Relaxed structures from a DFT study of a Si vacancy near the interface of pseudomorphic Si on Si0.75Ge0.25(001)

They can include metastable forms and reference structures, such as a clean host or a free molecule. Learned potentials proposed many of the starting structures, and made any amorphous part.

A periodic cell (Ge30Si209, charge -3, net moment 1 μB), relaxed in r2SCAN:
239
Lattice="12.287 0 0 0 12.287 0 0 0 32.6992" pbc="T T T"
Si 7.981 0.603 0.715
Si 11.666 1.869 0.723
Si 3.063 3.059 0.738
Si 6.736 4.323 0.716
Ge 10.43 5.524 0.738
Si 1.848 6.746 0.739
Si 5.516 7.997 0.737
Ge 9.195 9.215 0.749
Ge 0.63 10.406 0.718
Si 4.305 11.673 0.742
Ge 0.012 0.025 2.114
Si 3.692 1.227 2.104
Ge 7.367 2.462 2.106
Si 11.057 3.667 2.126
Si 2.431 4.894 2.085
Si 6.154 6.158 2.079
Si 9.825 7.365 2.148
Si 1.245 8.562 2.13
Si 4.899 9.83 2.11
Si 8.539 11.079 2.113
Si 1.882 0.617 3.487
Si 5.514 1.812 3.488
Si 9.236 3.054 3.495
Si 0.6 4.312 3.462
Ge 4.292 5.534 3.468
Si 7.97 6.747 3.468
Si 11.684 7.966 3.477
Si 3.068 9.238 3.492
Si 6.721 10.454 3.487
Ge 10.393 11.678 3.511
Si 12.279 6.131 4.849
Si 3.646 7.391 4.841
Si 7.355 8.587 4.792
Si 11.079 9.798 4.82
Si 6.133 0.006 4.871
Si 9.789 1.252 4.906
Ge 1.221 2.464 4.87
Ge 4.904 3.644 4.914
Ge 8.563 4.882 4.901
Si 2.522 11.104 4.861
Si 7.946 0.658 6.248
Si 11.636 1.84 6.248
Si 10.466 5.498 6.235
Si 1.831 6.747 6.205
Ge 5.526 7.958 6.21
Ge 9.226 9.155 6.182
Ge 0.63 10.475 6.204
Si 3.051 3.038 6.309
Si 4.298 11.822 6.278
Si 6.748 4.176 6.359
Si 1.226 8.586 7.549
Si 0.008 0.038 7.616
Si 11.048 3.673 7.614
Si 2.451 4.925 7.582
Si 6.12 6.079 7.602
Si 9.808 7.305 7.586
Ge 4.951 9.911 7.579
Ge 8.613 11.058 7.578
Si 3.832 1.371 7.766
Si 7.244 2.314 7.782
Si 1.884 0.671 8.907
Si 9.185 3.026 8.937
Si 0.618 4.302 8.949
Si 7.969 6.7 8.928
Ge 11.664 7.989 8.949
Ge 3.043 9.25 8.949
Si 4.296 5.449 8.964
Si 6.774 10.523 8.997
Si 10.472 11.688 8.967
Ge 6.208 0.375 9.994
Si 4.894 3.492 10.139
Si 9.83 1.221 10.319
Si 1.27 2.475 10.298
Si 8.545 4.86 10.283
Si 0.02 6.129 10.318
Ge 3.695 7.333 10.324
Ge 7.382 8.598 10.294
Si 11.065 9.86 10.341
Si 2.428 11.133 10.296
Ge 4.379 11.787 11.533
Si 7.987 0.612 11.647
Si 3.106 3.101 11.635
Si 6.672 4.234 11.582
Ge 10.4 5.551 11.646
Ge 11.708 1.815 11.664
Si 1.83 6.738 11.705
Si 5.552 7.949 11.702
Si 9.226 9.246 11.693
Si 0.638 10.454 11.674
Si 3.66 1.255 13.002
Si 7.39 2.465 12.986
Si 2.473 4.903 13.039
Si 6.149 6.083 13.013
Si 9.788 7.402 13.04
Si 1.259 8.613 13.02
Ge 4.939 9.866 13.011
Si 8.609 11.088 13.037
Ge 11.056 3.691 13.082
Si 0.02 12.25 13.069
Si 1.871 0.581 14.388
Ge 5.531 1.849 14.39
Si 9.162 3.102 14.411
Si 0.657 4.302 14.408
Si 4.308 5.529 14.401
Si 7.966 6.752 14.397
Ge 11.666 8.023 14.395
Si 3.076 9.216 14.406
Si 6.795 10.458 14.42
Si 10.45 11.663 14.4
Ge 9.807 1.236 15.779
Ge 1.25 2.438 15.785
Si 4.922 3.713 15.788
Si 8.591 4.934 15.78
Ge 0.022 6.132 15.807
Si 3.703 7.376 15.76
Si 7.377 8.601 15.765
Si 11.05 9.865 15.801
Si 2.464 11.048 15.771
Si 6.144 12.27 15.788
Si 6.759 4.315 17.144
Si 5.537 7.994 17.128
Si 9.211 9.214 17.139
Si 0.621 10.456 17.141
Si 4.3 11.665 17.136
Si 7.954 0.602 17.167
Si 11.668 1.847 17.173
Si 3.11 3.084 17.163
Si 10.421 5.52 17.161
Si 1.891 6.773 17.163
Si 0.002 0 18.51
Si 3.699 1.226 18.502
Si 7.367 2.464 18.503
Si 11.053 3.688 18.517
Si 2.473 4.92 18.514
Si 6.145 6.155 18.5
Si 9.828 7.376 18.503
Si 1.24 8.612 18.502
Si 4.916 9.828 18.497
Si 8.594 11.05 18.508
Si 1.849 0.62 19.858
Si 5.533 1.844 19.865
Si 9.21 3.069 19.865
Si 0.618 4.308 19.859
Si 4.311 5.536 19.867
Si 7.986 6.765 19.861
Si 11.678 7.989 19.852
Si 3.077 9.222 19.862
Si 6.754 10.439 19.864
Si 10.443 11.668 19.86
Si 6.146 -0.001 21.218
Si 9.828 1.225 21.217
Si 1.231 2.462 21.214
Si 4.917 3.688 21.22
Si 8.599 4.917 21.215
Si 0.002 6.148 21.215
Si 3.688 7.377 21.22
Si 7.37 8.601 21.223
Si 11.059 9.827 21.215
Si 2.461 11.064 21.217
Si 7.988 0.611 22.575
Si 11.673 1.844 22.569
Si 3.071 3.076 22.572
Si 6.759 4.301 22.575
Si 10.444 5.531 22.569
Si 1.843 6.762 22.573
Si 5.528 7.988 22.578
Si 9.216 9.215 22.573
Si 0.615 10.447 22.57
Si 4.302 11.677 22.574
Si -0.001 0.002 23.927
Si 3.685 1.232 23.928
Si 7.373 2.456 23.929
Si 11.057 3.687 23.926
Si 2.455 4.917 23.928
Si 6.142 6.143 23.931
Si 9.829 7.371 23.928
Si 1.227 8.604 23.928
Si 4.914 9.832 23.93
Si 8.602 11.057 23.932
Si 1.841 0.618 25.283
Si 5.528 1.843 25.283
Si 9.215 3.071 25.284
Si 0.612 4.303 25.284
Si 4.298 5.529 25.284
Si 7.987 6.756 25.285
Si 11.671 7.988 25.285
Si 3.07 9.219 25.283
Si 6.757 10.444 25.286
Si 10.444 11.675 25.286
Si 6.139 -0.001 26.64
Si 9.828 1.23 26.644
Si 1.226 2.46 26.641
Si 4.912 3.685 26.638
Si 8.597 4.911 26.641
Si 12.283 6.144 26.641
Si 3.682 7.374 26.636
Si 7.372 8.599 26.64
Si 11.056 9.83 26.641
Si 2.454 11.062 26.639
Si 7.981 0.613 27.995
Si 11.671 1.846 28
Si 3.07 3.074 27.995
Si 6.752 4.297 27.996
Si 10.439 5.525 27.996
Si 1.841 6.761 27.994
Si 5.526 7.984 27.989
Si 9.213 9.216 27.997
Si 0.614 10.446 27.995
Si 4.295 11.675 27.997
Si 2.455 4.919 29.35
Si 6.131 6.14 29.347
Si 9.821 7.368 29.349
Si 4.913 9.825 29.343
Si 0 0 29.352
Si 3.681 1.232 29.354
Si 7.363 2.453 29.354
Si 11.054 3.687 29.361
Si 1.228 8.604 29.352
Si 8.596 11.06 29.354
Si 1.841 0.616 30.712
Si 5.521 1.843 30.717
Si 9.205 3.066 30.71
Si 0.618 4.305 30.71
Si 4.293 5.531 30.713
Si 7.97 6.758 30.699
Si 11.667 7.98 30.698
Si 3.078 9.21 30.706
Si 6.749 10.444 30.705
Si 10.443 11.677 30.706
Si 8.565 4.91 32.047
Si 11.047 9.822 32.038
Si 9.828 1.227 32.073
Si 1.226 2.46 32.068
Si 4.897 3.686 32.073
Si 0.016 6.153 32.062
Si 3.681 7.371 32.077
Si 7.336 8.592 32.055
Si 2.491 11.062 32.052
Si 6.138 12.283 32.068

A periodic cell (Ge30Si209, charge -3, net moment 1 μB), relaxed in r2SCAN:
239
Lattice="12.287 0 0 0 12.287 0 0 0 32.6992" pbc="T T T"
Si 7.984 0.599 0.712
Si 11.668 1.867 0.718
Si 3.065 3.058 0.735
Si 6.737 4.32 0.713
Ge 10.43 5.523 0.734
Si 1.849 6.744 0.736
Si 5.518 7.993 0.732
Ge 9.197 9.21 0.746
Ge 0.634 10.4 0.713
Si 4.306 11.67 0.739
Ge 0.016 0.019 2.105
Si 3.693 1.224 2.099
Ge 7.369 2.458 2.102
Si 11.057 3.667 2.118
Si 2.432 4.893 2.082
Si 6.156 6.157 2.076
Si 9.825 7.361 2.148
Si 1.246 8.558 2.129
Si 4.899 9.824 2.105
Si 8.542 11.073 2.11
Si 1.881 0.614 3.481
Si 5.516 1.808 3.482
Si 9.239 3.051 3.489
Si 0.598 4.313 3.455
Ge 4.293 5.535 3.463
Si 7.971 6.742 3.469
Si 11.685 7.961 3.478
Si 3.069 9.234 3.489
Si 6.723 10.444 3.481
Ge 10.4 11.67 3.502
Si 3.648 7.39 4.842
Si 7.355 8.581 4.794
Si 11.081 9.794 4.821
Si 9.801 1.245 4.891
Ge 1.214 2.462 4.858
Ge 4.903 3.644 4.904
Ge 8.562 4.873 4.9
Si 12.28 6.126 4.851
Si 2.522 11.101 4.855
Si 6.136 12.284 4.858
Si 7.96 0.645 6.221
Si 11.637 1.837 6.245
Si 10.463 5.493 6.236
Si 1.833 6.743 6.207
Ge 5.527 7.953 6.217
Ge 9.226 9.151 6.183
Ge 0.634 10.474 6.204
Si 3.041 3.04 6.287
Si 4.299 11.823 6.266
Si 6.745 4.162 6.355
Si 1.228 8.584 7.55
Si 0.022 0.041 7.617
Si 11.036 3.664 7.615
Si 2.449 4.916 7.581
Si 6.119 6.065 7.605
Si 9.806 7.3 7.587
Ge 4.952 9.918 7.579
Ge 8.619 11.06 7.575
Si 3.854 1.391 7.734
Si 7.228 2.273 7.754
Si 1.91 0.679 8.899
Si 9.161 3.014 8.931
Si 0.612 4.296 8.948
Si 7.962 6.705 8.929
Ge 11.664 7.987 8.948
Si 4.3 5.412 8.97
Ge 3.049 9.242 8.95
Si 6.769 10.561 8.996
Si 10.479 11.691 8.966
Ge 6.217 0.426 10.023
Si 4.884 3.454 10.179
Si 9.829 1.222 10.32
Si 1.274 2.473 10.298
Si 8.534 4.857 10.28
Si 0.018 6.125 10.317
Ge 3.7 7.314 10.32
Ge 7.374 8.618 10.29
Si 11.066 9.861 10.34
Si 2.436 11.134 10.292
Ge 4.379 11.796 11.538
Si 6.671 4.231 11.594
Ge 10.395 5.546 11.642
Si 8.001 0.613 11.668
Ge 11.709 1.815 11.661
Si 3.088 3.106 11.661
Si 1.828 6.738 11.704
Si 5.551 7.95 11.701
Si 9.224 9.247 11.691
Si 0.641 10.458 11.67
Si 3.653 1.255 13.014
Si 7.395 2.468 12.999
Si 6.149 6.086 13.016
Si 9.785 7.401 13.036
Si 1.259 8.616 13.016
Ge 4.938 9.867 13.011
Si 8.613 11.083 13.046
Ge 11.056 3.69 13.081
Si 2.463 4.912 13.053
Si 0.019 12.25 13.068
Si 1.865 0.58 14.395
Ge 5.53 1.85 14.395
Si 9.165 3.104 14.419
Si 0.65 4.305 14.416
Si 4.307 5.533 14.405
Si 7.965 6.754 14.399
Ge 11.665 8.024 14.391
Si 3.075 9.218 14.407
Si 6.793 10.457 14.422
Si 10.452 11.662 14.406
Ge 9.808 1.236 15.783
Ge 1.247 2.44 15.789
Si 4.92 3.715 15.791
Si 8.592 4.937 15.784
Ge 0.016 6.136 15.81
Si 3.702 7.379 15.763
Si 7.376 8.602 15.767
Si 11.052 9.864 15.803
Si 2.462 11.047 15.775
Si 6.143 12.27 15.79
Si 6.758 4.317 17.146
Si 5.536 7.996 17.131
Si 9.211 9.216 17.14
Si 0.62 10.454 17.145
Si 4.298 11.666 17.138
Si 7.953 0.602 17.169
Si 11.667 1.848 17.178
Si 3.108 3.086 17.165
Si 10.418 5.524 17.166
Si 1.889 6.775 17.164
Si 0.002 0.001 18.513
Si 3.697 1.227 18.503
Si 7.366 2.466 18.504
Si 11.052 3.691 18.519
Si 2.471 4.922 18.514
Si 6.144 6.157 18.501
Si 9.826 7.379 18.507
Si 1.24 8.612 18.505
Si 4.915 9.829 18.5
Si 8.594 11.051 18.51
Si 1.849 0.621 19.859
Si 5.532 1.846 19.866
Si 9.209 3.071 19.866
Si 0.617 4.31 19.861
Si 4.309 5.538 19.868
Si 7.984 6.767 19.863
Si 11.677 7.99 19.855
Si 3.077 9.223 19.864
Si 6.754 10.441 19.865
Si 10.442 11.669 19.861
Si 6.146 0.001 21.218
Si 9.828 1.226 21.217
Si 1.23 2.463 21.215
Si 4.916 3.69 21.22
Si 8.598 4.919 21.216
Si 0.001 6.15 21.217
Si 3.687 7.378 21.221
Si 7.369 8.603 21.224
Si 11.059 9.829 21.217
Si 2.461 11.066 21.218
Si 7.988 0.613 22.575
Si 11.673 1.846 22.569
Si 3.071 3.077 22.572
Si 6.759 4.302 22.575
Si 10.443 5.532 22.57
Si 1.843 6.763 22.574
Si 5.528 7.989 22.579
Si 9.216 9.216 22.574
Si 0.615 10.448 22.571
Si 4.302 11.678 22.574
Si -0.001 0.003 23.927
Si 3.685 1.233 23.928
Si 7.373 2.457 23.928
Si 11.057 3.688 23.926
Si 2.455 4.918 23.928
Si 6.142 6.144 23.931
Si 9.829 7.372 23.928
Si 1.227 8.605 23.928
Si 4.914 9.834 23.93
Si 8.602 11.059 23.932
Si 1.841 0.619 25.283
Si 5.528 1.844 25.283
Si 9.215 3.071 25.284
Si 0.612 4.303 25.284
Si 4.298 5.53 25.283
Si 7.987 6.757 25.285
Si 11.671 7.989 25.284
Si 3.07 9.22 25.283
Si 6.757 10.444 25.285
Si 10.445 11.676 25.286
Si 6.14 0 26.639
Si 9.829 1.23 26.643
Si 1.226 2.461 26.641
Si 4.912 3.685 26.637
Si 8.597 4.911 26.64
Si 12.283 6.145 26.64
Si 3.682 7.374 26.635
Si 7.373 8.6 26.638
Si 11.057 9.831 26.64
Si 2.455 11.062 26.638
Si 7.982 0.613 27.994
Si 11.672 1.846 27.999
Si 3.071 3.074 27.994
Si 6.753 4.296 27.994
Si 10.44 5.525 27.994
Si 1.841 6.761 27.993
Si 5.527 7.984 27.987
Si 9.214 9.216 27.996
Si 0.615 10.446 27.994
Si 4.297 11.674 27.996
Si 2.456 4.918 29.348
Si 6.131 6.139 29.345
Si 9.822 7.367 29.346
Si 1.229 8.603 29.35
Si 4.915 9.825 29.341
Si 0.001 0 29.351
Si 3.683 1.231 29.353
Si 7.364 2.452 29.352
Si 11.055 3.686 29.359
Si 8.598 11.059 29.352
Si 1.843 0.614 30.709
Si 5.522 1.842 30.715
Si 9.206 3.065 30.708
Si 0.619 4.304 30.707
Si 4.294 5.529 30.711
Si 7.971 6.757 30.695
Si 11.668 7.979 30.695
Si 3.08 9.208 30.702
Si 6.751 10.442 30.703
Si 10.444 11.675 30.704
Si 8.565 4.909 32.043
Si 11.049 9.818 32.035
Si 2.494 11.059 32.048
Si 9.829 1.224 32.07
Si 1.228 2.459 32.065
Si 4.899 3.684 32.071
Si 0.017 6.152 32.059
Si 3.682 7.369 32.074
Si 7.338 8.59 32.052
Si 6.139 12.28 32.066

A periodic cell (Ge30Si209, charge -2), relaxed in r2SCAN:
239
Lattice="12.287 0 0 0 12.287 0 0 0 32.6992" pbc="T T T"
Si 7.961 0.596 0.717
Si 11.63 1.862 0.737
Si 3.039 3.051 0.738
Si 6.718 4.311 0.719
Si 1.818 6.732 0.726
Si 5.501 7.986 0.728
Ge 0.588 10.404 0.741
Si 4.278 11.666 0.744
Ge 10.404 5.506 0.753
Ge 9.178 9.189 0.764
Ge 12.232 0.024 2.146
Si 3.659 1.22 2.107
Ge 7.341 2.451 2.115
Si 2.395 4.886 2.078
Si 6.137 6.151 2.075
Si 1.207 8.537 2.122
Si 4.876 9.814 2.098
Si 8.525 11.067 2.107
Si 11.012 3.649 2.154
Si 9.789 7.33 2.177
Ge 4.26 5.54 3.438
Si 1.835 0.613 3.484
Si 5.485 1.799 3.488
Si 9.187 3.032 3.541
Si 0.567 4.304 3.466
Si 7.933 6.696 3.512
Si 11.655 7.946 3.489
Si 3.036 9.207 3.462
Si 6.71 10.433 3.457
Ge 10.316 11.695 3.573
Si 3.621 7.38 4.833
Si 7.342 8.58 4.78
Si 11.049 9.789 4.822
Si 2.466 11.063 4.81
Si 6.135 12.261 4.838
Ge 1.152 2.451 4.879
Ge 4.87 3.664 4.878
Si 12.242 6.107 4.869
Si 9.647 1.253 5.02
Ge 8.482 4.815 4.988
Si 1.814 6.725 6.207
Ge 5.512 7.963 6.185
Ge 9.207 9.149 6.183
Ge 0.608 10.464 6.196
Si 4.273 11.742 6.158
Si 11.566 1.837 6.273
Si 3.021 3.043 6.25
Si 10.422 5.464 6.261
Si 7.741 0.726 6.412
Si 6.616 4.095 6.467
Si 1.226 8.581 7.542
Si 0.067 0.057 7.607
Si 3.978 1.337 7.553
Si 2.428 4.898 7.588
Si 6.099 6.101 7.579
Si 9.797 7.3 7.587
Ge 4.957 9.91 7.553
Ge 8.63 11.084 7.556
Si 10.91 3.628 7.667
Si 6.515 2.198 8.182
Si 2.02 0.703 8.854
Si 0.566 4.283 8.938
Si 7.964 6.681 8.924
Ge 11.666 7.989 8.944
Ge 3.058 9.253 8.93
Si 8.945 2.966 8.952
Si 4.293 5.495 8.954
Si 6.814 10.468 8.966
Si 10.507 11.71 8.957
Ge 6.321 0.259 10.049
Si 5.14 3.603 10.085
Si 9.859 1.254 10.301
Si 1.351 2.486 10.255
Si 8.591 4.87 10.298
Si 0.049 6.135 10.311
Ge 3.709 7.359 10.328
Ge 7.407 8.576 10.297
Si 11.088 9.875 10.327
Si 2.466 11.15 10.26
Si 3.245 3.098 11.532
Ge 4.401 11.8 11.522
Ge 11.771 1.824 11.625
Ge 10.443 5.571 11.644
Si 8.064 0.627 11.68
Si 6.758 4.328 11.655
Si 1.857 6.748 11.699
Si 5.576 7.962 11.704
Si 9.254 9.256 11.685
Si 0.672 10.471 11.652
Si 3.711 1.284 12.976
Si 7.429 2.491 12.994
Si 2.556 4.892 12.978
Si 9.824 7.42 13.039
Si 1.29 8.63 13.007
Ge 4.98 9.884 13.001
Si 0.056 12.264 13.049
Ge 11.108 3.696 13.055
Si 6.182 6.138 13.063
Si 8.644 11.086 13.05
Si 1.91 0.599 14.362
Ge 5.569 1.864 14.388
Si 9.214 3.111 14.403
Si 0.723 4.301 14.362
Si 4.334 5.544 14.405
Si 8.011 6.784 14.415
Ge 11.701 8.044 14.389
Si 3.107 9.237 14.392
Si 6.825 10.47 14.425
Si 10.491 11.674 14.396
Ge 9.842 1.246 15.775
Ge 1.287 2.45 15.768
Si 4.95 3.725 15.786
Si 8.629 4.943 15.773
Ge 0.07 6.134 15.772
Si 3.727 7.395 15.754
Si 7.409 8.621 15.778
Si 11.083 9.879 15.8
Si 2.497 11.067 15.757
Si 6.172 12.283 15.787
Si 6.791 4.324 17.137
Si 10.465 5.528 17.141
Si 5.561 8.004 17.127
Si 9.243 9.232 17.143
Si 0.652 10.472 17.133
Si 4.325 11.676 17.133
Si 7.984 0.613 17.163
Si 11.703 1.858 17.163
Si 3.137 3.093 17.158
Si 1.916 6.788 17.154
Si 0.027 0.012 18.505
Si 3.719 1.235 18.499
Si 7.39 2.473 18.499
Si 11.081 3.698 18.508
Si 2.495 4.931 18.506
Si 6.168 6.161 18.495
Si 9.859 7.381 18.491
Si 1.26 8.624 18.495
Si 4.935 9.837 18.495
Si 8.617 11.063 18.511
Si 11.699 7.999 19.848
Si 1.869 0.628 19.857
Si 5.553 1.851 19.862
Si 9.233 3.079 19.858
Si 0.64 4.318 19.855
Si 4.33 5.542 19.863
Si 8.011 6.771 19.851
Si 3.095 9.229 19.859
Si 6.773 10.447 19.861
Si 10.465 11.68 19.857
Si 6.159 0.005 21.216
Si 9.843 1.234 21.214
Si 1.245 2.469 21.211
Si 4.931 3.693 21.217
Si 8.614 4.923 21.21
Si 0.016 6.156 21.212
Si 3.701 7.381 21.216
Si 7.385 8.605 21.216
Si 11.072 9.835 21.211
Si 2.474 11.069 21.215
Si 8 0.616 22.572
Si 11.685 1.851 22.567
Si 3.083 3.08 22.571
Si 6.772 4.305 22.572
Si 10.456 5.537 22.566
Si 1.855 6.766 22.571
Si 5.541 7.991 22.573
Si 9.227 9.22 22.57
Si 0.626 10.451 22.568
Si 4.313 11.68 22.573
Si 0.003 0.004 23.925
Si 3.689 1.234 23.928
Si 7.377 2.458 23.927
Si 11.063 3.691 23.925
Si 2.46 4.919 23.928
Si 6.147 6.145 23.929
Si 9.834 7.374 23.926
Si 1.232 8.606 23.927
Si 4.919 9.833 23.928
Si 8.606 11.06 23.93
Si 1.843 0.617 25.283
Si 5.53 1.844 25.283
Si 9.218 3.072 25.282
Si 0.615 4.303 25.284
Si 4.301 5.53 25.284
Si 7.989 6.758 25.284
Si 11.673 7.989 25.283
Si 3.073 9.219 25.283
Si 6.758 10.445 25.285
Si 10.447 11.675 25.285
Si 9.824 1.228 26.642
Si 1.221 2.456 26.642
Si 4.907 3.683 26.639
Si 8.593 4.91 26.639
Si 12.28 6.143 26.641
Si 3.679 7.372 26.637
Si 7.366 8.599 26.64
Si 11.053 9.829 26.641
Si 2.451 11.059 26.64
Si 6.134 12.285 26.641
Si 7.975 0.612 27.996
Si 11.664 1.839 28.002
Si 3.063 3.069 27.997
Si 6.746 4.295 27.995
Si 10.433 5.522 27.995
Si 1.835 6.757 27.996
Si 5.519 7.983 27.992
Si 9.206 9.215 27.997
Si 0.607 10.441 27.997
Si 4.288 11.672 28
Si 6.121 6.136 29.348
Si 9.809 7.363 29.347
Si 3.666 1.226 29.36
Si 7.35 2.449 29.354
Si 11.041 3.68 29.358
Si 2.441 4.91 29.352
Si 1.216 8.596 29.355
Si 4.899 9.822 29.35
Si 8.584 11.056 29.355
Si 12.272 12.278 29.357
Si 1.82 0.608 30.719
Si 5.506 1.838 30.719
Si 9.191 3.06 30.709
Si 0.599 4.294 30.712
Si 4.279 5.522 30.712
Si 7.959 6.752 30.7
Si 11.651 7.971 30.698
Si 3.059 9.207 30.714
Si 6.736 10.44 30.707
Si 10.425 11.666 30.713
Si 8.547 4.901 32.049
Si 11.025 9.804 32.047
Si 9.805 1.22 32.073
Si 1.197 2.45 32.078
Si 4.878 3.679 32.076
Si 12.273 6.138 32.061
Si 3.662 7.359 32.076
Si 7.324 8.586 32.055
Si 2.458 11.055 32.067
Si 6.117 12.277 32.073

A periodic cell (Ge30Si209, charge -2), relaxed in r2SCAN:
239
Lattice="12.287 0 0 0 12.287 0 0 0 32.6992" pbc="T T T"
Si 7.983 0.592 0.71
Si 11.664 1.862 0.714
Si 3.062 3.054 0.731
Si 6.737 4.316 0.71
Ge 10.427 5.521 0.73
Si 1.846 6.738 0.73
Si 5.517 7.986 0.724
Ge 9.198 9.198 0.745
Ge 0.633 10.391 0.709
Si 4.304 11.663 0.734
Ge 0.011 0.011 2.095
Si 3.69 1.219 2.092
Ge 7.369 2.453 2.097
Si 11.055 3.665 2.111
Si 2.429 4.89 2.078
Si 6.157 6.153 2.07
Si 1.243 8.549 2.126
Si 4.896 9.814 2.096
Si 8.544 11.063 2.103
Si 9.823 7.351 2.155
Si 1.874 0.609 3.47
Si 5.514 1.801 3.473
Si 9.239 3.046 3.484
Si 0.592 4.312 3.451
Ge 4.291 5.539 3.453
Si 7.966 6.726 3.476
Si 11.685 7.955 3.484
Si 3.067 9.224 3.481
Si 6.723 10.425 3.466
Ge 10.402 11.66 3.496
Ge 1.2 2.458 4.845
Si 3.647 7.386 4.844
Si 7.352 8.569 4.796
Si 11.081 9.791 4.826
Si 2.515 11.093 4.837
Si 6.142 12.265 4.832
Si 9.806 1.239 4.878
Ge 4.898 3.647 4.885
Ge 8.552 4.852 4.912
Si 12.278 6.118 4.858
Si 7.963 0.633 6.193
Si 11.633 1.834 6.244
Si 10.455 5.483 6.24
Si 1.835 6.734 6.215
Ge 5.526 7.942 6.225
Ge 9.223 9.145 6.185
Ge 0.638 10.474 6.205
Si 4.302 11.81 6.231
Si 3.031 3.045 6.255
Si 6.724 4.128 6.366
Si 0.056 0.054 7.618
Si 11 3.648 7.621
Si 2.446 4.899 7.587
Si 6.11 6.041 7.614
Si 9.802 7.296 7.59
Si 1.234 8.582 7.552
Ge 4.956 9.925 7.575
Ge 8.633 11.068 7.568
Si 3.921 1.411 7.662
Si 7.124 2.182 7.75
Si 1.975 0.699 8.885
Si 9.09 2.992 8.919
Si 0.594 4.285 8.947
Si 7.949 6.717 8.93
Ge 11.664 7.988 8.947
Si 4.309 5.349 8.991
Ge 3.062 9.232 8.952
Si 6.763 10.62 8.988
Si 10.496 11.705 8.962
Ge 6.234 0.51 10.066
Si 4.905 3.383 10.242
Si 9.834 1.234 10.319
Si 1.294 2.477 10.298
Si 8.515 4.857 10.278
Si 0.016 6.123 10.315
Ge 3.709 7.287 10.317
Ge 7.365 8.653 10.284
Si 11.072 9.869 10.336
Si 2.454 11.14 10.282
Ge 4.38 11.822 11.543
Si 6.67 4.244 11.624
Ge 10.388 5.545 11.634
Si 8.023 0.637 11.696
Ge 11.72 1.822 11.653
Si 3.083 3.126 11.693
Si 1.827 6.743 11.703
Si 5.551 7.96 11.698
Si 9.225 9.258 11.685
Si 0.649 10.47 11.662
Si 3.647 1.266 13.033
Si 7.408 2.487 13.025
Si 6.151 6.106 13.03
Si 9.783 7.406 13.029
Si 1.263 8.627 13.01
Ge 4.942 9.88 13.007
Ge 11.062 3.696 13.078
Si 2.458 4.931 13.07
Si 8.615 11.086 13.052
Si 0.022 12.258 13.065
Si 1.86 0.584 14.405
Ge 5.533 1.858 14.405
Si 9.18 3.116 14.434
Si 0.646 4.316 14.424
Si 4.308 5.547 14.414
Si 7.97 6.767 14.406
Ge 11.665 8.033 14.383
Si 3.077 9.23 14.404
Si 6.793 10.464 14.427
Si 10.456 11.67 14.406
Ge 9.815 1.242 15.79
Ge 1.246 2.448 15.794
Si 4.922 3.725 15.796
Si 8.597 4.949 15.791
Ge 0.013 6.149 15.812
Si 3.703 7.393 15.767
Si 7.38 8.612 15.774
Si 11.053 9.868 15.802
Si 2.461 11.051 15.78
Si 6.145 12.276 15.796
Si 6.761 4.324 17.149
Si 5.538 8.004 17.135
Si 9.214 9.224 17.144
Si 0.62 10.457 17.147
Si 4.299 11.671 17.142
Si 7.956 0.608 17.173
Si 11.67 1.852 17.185
Si 3.11 3.092 17.168
Si 10.42 5.536 17.174
Si 1.888 6.784 17.165
Si 0.004 0.004 18.517
Si 3.698 1.232 18.505
Si 7.368 2.471 18.506
Si 11.053 3.697 18.523
Si 2.471 4.929 18.516
Si 6.145 6.163 18.504
Si 9.827 7.388 18.514
Si 1.239 8.617 18.51
Si 4.917 9.835 18.504
Si 8.597 11.057 18.514
Si 1.851 0.623 19.862
Si 5.533 1.849 19.867
Si 9.21 3.075 19.869
Si 0.618 4.314 19.863
Si 4.309 5.541 19.87
Si 7.984 6.771 19.867
Si 11.678 7.995 19.86
Si 3.078 9.226 19.867
Si 6.756 10.445 19.868
Si 10.444 11.673 19.865
Si 6.147 0.005 21.221
Si 9.828 1.23 21.22
Si 1.231 2.466 21.215
Si 4.917 3.692 21.221
Si 8.597 4.922 21.218
Si 0.001 6.152 21.219
Si 3.687 7.381 21.223
Si 7.368 8.607 21.227
Si 11.059 9.833 21.22
Si 2.462 11.068 21.221
Si 7.989 0.614 22.576
Si 11.674 1.847 22.57
Si 3.071 3.078 22.573
Si 6.759 4.303 22.576
Si 10.444 5.533 22.571
Si 1.843 6.764 22.575
Si 5.528 7.99 22.581
Si 9.216 9.217 22.576
Si 0.616 10.45 22.573
Si 4.303 11.679 22.576
Si -0.001 0.004 23.928
Si 3.685 1.234 23.929
Si 7.373 2.457 23.929
Si 11.057 3.688 23.927
Si 2.455 4.918 23.929
Si 6.142 6.144 23.932
Si 9.829 7.372 23.929
Si 1.227 8.606 23.929
Si 4.914 9.834 23.931
Si 8.602 11.059 23.933
Si 1.841 0.618 25.283
Si 5.528 1.843 25.282
Si 9.215 3.07 25.283
Si 0.612 4.302 25.284
Si 4.298 5.529 25.283
Si 7.987 6.755 25.284
Si 11.671 7.987 25.284
Si 3.07 9.219 25.283
Si 6.757 10.443 25.285
Si 10.445 11.675 25.286
Si 9.828 1.229 26.643
Si 1.225 2.458 26.64
Si 4.911 3.683 26.637
Si 8.597 4.909 26.639
Si 12.283 6.143 26.64
Si 3.682 7.373 26.634
Si 7.373 8.598 26.637
Si 11.057 9.829 26.64
Si 2.455 11.061 26.638
Si 6.14 12.286 26.639
Si 7.981 0.611 27.994
Si 11.671 1.842 27.999
Si 3.07 3.07 27.993
Si 6.752 4.293 27.993
Si 10.439 5.521 27.993
Si 1.841 6.757 27.991
Si 5.527 7.981 27.984
Si 9.214 9.213 27.994
Si 0.615 10.443 27.992
Si 4.297 11.671 27.995
Si 2.454 4.914 29.345
Si 6.13 6.136 29.341
Si 9.821 7.363 29.343
Si 1.229 8.6 29.347
Si 4.916 9.821 29.339
Si 3.682 1.228 29.352
Si 7.363 2.45 29.351
Si 11.053 3.683 29.357
Si 8.598 11.056 29.35
Si 0 12.282 29.35
Si 1.841 0.609 30.708
Si 5.521 1.837 30.713
Si 9.204 3.061 30.706
Si 0.617 4.299 30.705
Si 4.292 5.524 30.707
Si 7.97 6.752 30.691
Si 11.668 7.974 30.69
Si 3.081 9.203 30.698
Si 6.751 10.438 30.7
Si 10.444 11.669 30.703
Si 8.564 4.906 32.04
Si 7.34 8.585 32.048
Si 11.049 9.81 32.034
Si 2.493 11.052 32.044
Si 9.827 1.22 32.067
Si 1.225 2.454 32.062
Si 4.897 3.681 32.068
Si 0.014 6.149 32.054
Si 3.68 7.363 32.069
Si 6.138 12.275 32.064
